| compound | space group | system | method | remark | result |
|---|---|---|---|---|---|
| zincblende Si0.5Ge0.5 | - | B-on-Ge substitution next to the Si vacancy (B_Ge–V_Si), an ordered alloy, charge -1, spin 1, about C3v symmetry, nucleus: Si with 4 Ge at 2.40 to 2.42 Å, 2.42 Å from the atom with the most spin, mean of 6 alike | DD-PBE0 on HSE06 geometries | the ground state is unsure; the isotropic part lacks core polarization | ²⁹Si Fermi contact term -14.1 MHz; anisotropic ²⁹Si hyperfine constant b (A∥ = a + 2b) -3.05 MHz |
| β-gallium oxide | C2/m | interstitial H next to an O interstitial (H_i–O_i), q = +1, 3-fold coordinated O site, host O–Ga bond lengths 1.84–1.94 Å | r2SCAN | such values missed their lab check | initial-state O 1s BE shift vs. pristine bulk (one atom, 3.3 Å from defect center) 0.39 eV; initial-state O 1s BE shift vs. pristine bulk (one atom, 3.5 Å from defect center) 0.56 eV |
| α-cristobalite SiO2(101) with single silanols (one OH per surface Si) at 4.9 per nm² | - | reaction O-H* + HfBr4 → O-HfBr3* + HBr (first ligand exchange), lateral cell area of 1.63 nm² | transition-state theory on rev-vdW-DF2//r2SCAN+rVV10 | r2SCAN+rVV10 missed its lab check on barriers; a lower path may exist | log₁₀ of the first-order rate constant for reaction from the adsorbed state, in s⁻¹, at 300 °C 8.2; log₁₀ of the first-order rate constant for reaction from the adsorbed state, in s⁻¹, at 400 °C 8.9 |
| amorphous In-Ga-Zn oxide (In:Ga:Zn = 5:1:6) | - | Zn atom (bonded to 4 O; 3.19 Å from the defect) (the higher in coupling of 2 such) at an O vacancy holding two H (charge 0; as two H on metals; the missing O was bonded to 2 In and 1 Ga; nearest metals Ga at 1.8 Å, In at 2.1 Å, Zn at 3.0 Å, In at 3.2 Å and Zn at 3.4 Å) | r2SCAN | such values missed their lab check; a learned potential made the glass; includes a lasting rearrangement of the glass | electric quadrupole interaction constant C_Q(⁶⁷Zn) -17.5 MHz; asymmetry parameter η of the electric field gradient tensor 0.56 |
| [Zr(H3SiO4)2(OH)2(H2O)3] species in an aqueous medium | - | pentagonal bipyramidal, singlet, ligand bound by 2 O, protonated at O ×6; ligand, in any protonation state: silicate | B3LYP-D4/C-PCM with no outer waters | - | shortest bond length d(Zr–O) between the Zr centre and the ligand 2.074 Å; longest bond length from Zr to the ligand's O 2.079 Å; length of the shortest Zr–OH bond 2.006 Å; maximum Zr–O bond length to a hydroxide ligand 2.083 Å; shortest zirconium–water bond length 2.383 Å; d_max(Zr–OH2) 2.403 Å |
| amorphous 1:3:2 indium-gallium-zinc oxide | - | O atom (bonded to 1 In, 1 Ga and 2 Zn; 2.52 Å from the defect) at an O vacancy holding one H (charge -1; as H on metal; the missing O was bonded to 1 In and 2 Ga; nearest metals Ga at 1.5 Å, Ga at 1.7 Å, In at 2.7 Å, Zn at 3.1 Å and In at 3.5 Å) | HSE06 on r2SCAN geometries | such values missed their lab check; a learned potential made the glass; metals trap two of the electrons, and in HSE06 such forms are almost never as stable as charge +1; the sign means little, as η is near 1 | C_Q (e²qQ/h) of ¹⁷O 2.66 MHz |
| wurtzite AlN with substitutional Ca (4.17% of cations) and substitutional O (4.17% of anions) | - | zero pressure, one Al46Ca2N46O2 SQS | r2SCAN+rVV10 | - | CN_eff(Al) 4.0; d_mean(Al), bond length 1.890 Å; CN_eff(Ca) 4.0; d_mean(Ca), bond length 2.212 Å; CN_eff(N) 3.9; d_mean(N), bond length 1.892 Å |
| bare Cu(110) | - | reaction aniline → NHPh* + H* (by N-H scission), 1.08 nm² cell, gas at 10 Pa | transition-state theory on optB88-vdW//r2SCAN+rVV10 | r2SCAN+rVV10 missed its lab check on sticking probabilities | Arrhenius activation energy at 250 °C, relative to the adsorbed state 1.10 eV; log10(k/s⁻¹) from the adsorbed state at 250 °C 2.6; log10(k_−1/s⁻¹) for the reverse step at 250 °C 4.1; log10 γ (γ = reaction probability per collision) at 250 °C -4.3 |
| gaseous WO(NH2)2 | - | name: diamidooxotungsten | binary-encounter-Bethe (BEB) theory on Hartree-Fock orbitals with an ωB97M-V threshold | not checked against measurements; Hartree-Fock's electronic state may differ from DFT's | electron-impact ionisation rate coefficient for Maxwellian electrons at kT = 2 eV 8.2e-16 m³/s; electron-impact ionisation rate coefficient for Maxwellian electrons at kT = 3 eV 4.2e-15 m³/s; electron-impact ionisation rate coefficient for Maxwellian electrons at kT = 5 eV 2e-14 m³/s; electron-impact ionisation rate coefficient for Maxwellian electrons at kT = 10 eV 8.7e-14 m³/s |
| TiO2 (rutile phase, 8-f.u. supercell, 1 Ti replaced with Ge) | - | monoclinic Cm structure, (110) film constrained to the MoO2 lattice, directions refer to the ideal rutile cell, taking a ≤ b | r2SCAN+rVV10 | not checked against measurements; for one orientation of the dopants | unit-cell dimension a 4.730 Å; lattice constant b 4.730 Å; cell length c 2.781 Å; volume per f.u. 31.06 Å³; maximum deviation of the cell angles from 90° 2.7 degrees |
| H_i in the interfacial region of Si4O5N2 on Si(001) | - | host a-Si4O5N2, depth from interface 2: 1.9 Å, bonded neighbors: 1 N at q = +1, 1 Si at q = -1 | HSE06 | one site in one model; its depth differs with its charge; this method missed its lab check; includes rebonding | mass-weighted distortion ΔQ (+1/-1) 5.6 amu^½ Å |
| alpha-alumina | - | B-on-Al substitution (B_Al) | r2SCAN with HSE06 band edges + a polaron self-interaction correction | such peaks were too low in GaN | emission peak energy for radiative electron capture in charge state +1 4.85 eV |
| amorphous InGaZnO4 of low density (5.24 g/cm³) | - | H atom (neighbours Ga at 1.57 Å (which has 3 O); nearest O at 2.72 and 2.80 Å) at an O vacancy holding one H (charge -1; as H on metal; the missing O was bonded to 2 Ga and 2 Zn; nearest metals Ga at 1.8 Å, Zn at 2.5 Å, Ga at 2.9 Å, In at 3.3 Å and Zn at 3.5 Å) | r2SCAN | such values missed their lab check, which had only other elements; a learned potential made the glass; it may ionize in a larger cell; metals trap two of the electrons, and in HSE06 such forms are almost never as stable as charge +1; includes a lasting rearrangement of the glass | ²H quadrupole coupling constant C_Q 0.073 MHz; asymmetry parameter η of the electric field gradient tensor 0.02 |
| 3C-silicon carbide | - | B-on-Si substitution (B_Si), q = -1, defect density 1×10²⁰ cm⁻³, without phonon-carrier scattering | PBEsol (partly with r2SCAN force constants) + T-matrix and Boltzmann transport | the same calculation in r2SCAN missed its lab check on dopants that give free carriers | lattice thermal conductivity κL at 300 K in the mass-only approximation for defect scattering 403 W/m·K |
| tetragonal (P42/nmc) HfO2 with Y on 6.25% of the cation sites and compensating vacancies on 1.56% of the O sites | - | stress-free, one quasi-random Hf30Y2O63 cell | r2SCAN+rVV10 | - | average Bader charge of Y 2.26 e; average Bader charge of Hf 2.74 e; average Bader charge of O -1.38 e |
| regular Zr-O bonding site near the all-amorphous interface of ZrO2 on SiO2 | - | 2.1 Å into the amorphous ZrO2 from interface 1, total charge 0, reaction: Zr-O + H2 → Zr-H + H-O | HISS | one path at one site in one model; not checked against measurements | Ea (forward) 2.25 eV; back-reaction barrier, Eb,rev 0.37 eV; EFS − EIS 1.88 eV |
| tungsten (110) surface, bare before adsorption, with 4.7 × 10¹⁴ Cl atoms/cm² adsorbed | - | reaction Cl(g) → Cl(surface), A = 0.85 nm² per surface cell | rev-vdW-DF2//r2SCAN+rVV10 | r2SCAN+rVV10 missed its lab check | coverage-averaged reaction energy, 0 → this coverage -4.24 eV |
| amorphous hydrogenated silicon nitride (SiN:H) with 20 atomic percent hydrogen (simulation cell Si44N62H26) | - | one NH3 molecule, at one supercell's bottleneck, ringed by 6 Si and 6 N atoms and centred 0.63 Å from the nearest atom of the empty host, with a closest H–N contact of 1.76 Å | PBE0-D3(BJ) on r2SCAN+rVV10 geometries | not checked against measurements; the glass is a bond-switching model; for the intact gas, which may also react with the glass | activation energy of permeability (peak of the lowest-barrier path across the glass, gas-phase reference) 1.38 eV; activation energy for diffusion, from the most stable site to the top of the easiest path through the glass 2.21 eV |
| Al2SiO5 with an amorphous structure | - | one He atom, at one supercell's bottleneck, ringed by 3 Al, 2 Si and 5 O atoms and centred 1.78 Å from the nearest atom of the empty host, with a closest He–O contact of 2.06 Å | r2SCAN on r2SCAN+rVV10 geometries | not checked against measurements; a learned potential made the glass; counted from a lower form of the glass | activation energy for diffusion, from the most stable site to the top of the easiest path through the glass 1.01 eV |
| wurtzite AlN co-doped with Be (12.5% of cation sites) and Hf (12.5% of cation sites) | - | zero pressure, one Al36Be6Hf6N48 SQS | r2SCAN+rVV10 | this method missed its lab check; linear only in small fields | electromechanical coupling coefficient k_t² 12.1 % |
| the reaction Rh(C2H4)2(Cp)* → Rh(cyclo[CCHCHCHCH])(C2H4)2* + H* on Rh(111) precovered with 12.7 H per nm² | - | 1.57 nm² cell | harmonic transition-state theory on rev-vdW-DF2 | this method missed its lab check on clean surfaces' barriers; may be too fast, as any rise to the separated fragments isn't counted | base-10 logarithm of the forward reaction rate constant in s⁻¹ at 200 °C 9.3; base-10 logarithm of the forward reaction rate constant in s⁻¹ at 300 °C 9.8; base-10 logarithm of the forward reaction rate constant in s⁻¹ at 400 °C 10.2 |
| Mo atom dissolved interstitially in amorphous HfAl2O5 | - | charge state q = +2, electron chemical potential at midgap, average over the cells' most stable sites | r2SCAN | not checked against measurements; a learned potential made the glass; the glass settled further in some cells | dissolution energy relative to bulk Mo 2.32 eV; solution energy relative to a free molybdenum atom -3.30 eV |
| the aqueous cleavage of the Si-Sn bond of SiH3-SnH3 (a cluster model of SiGeSn) by HF2⁻ | - | 3 further explicit waters, etchant at 1 mol/L, associative path | LC-ωPBE-D3(BJ)/SMD//B3LYP-D4 | this method missed its lab check | complexation free energy at 25 °C (reactant complex minus separated reactants) 30.0 kJ/mol; free energy of the Si–F bond-forming transition state TS1 relative to the isolated reactants at 25 °C 66.2 kJ/mol; relative free energy ΔG of the adduct IM1 at 25 °C (separated reactants taken as zero) 61.3 kJ/mol; ΔG(separated reactants → Int2) at 25 °C, with the bond cleaved and a new substituent on the central atom 64.9 kJ/mol; G_rel of intermediate 3 (bond cleaved, new substituent on the central atom, 25 °C, zero at isolated reactants) 54.7 kJ/mol; relative Gibbs energy of TS4 (hydrogen transfer, 25 °C, separated reactants taken as zero) 61.3 kJ/mol |
| RuAl (ruthenium aluminide) | Pm-3m | manganese replacing ruthenium at the fault corresponding to the peak of the [001](110) GSFE curve | PBEsol on r2SCAN geometries | not checked against measurements; the straight path's top, though a path that relaxes sideways is lower | ΔE_seg (site adjacent to the fault plane, nearest position, negative = segregation favored) 0.091 eV; E_seg at the most stable site near the fault, negative for binding -0.070 eV |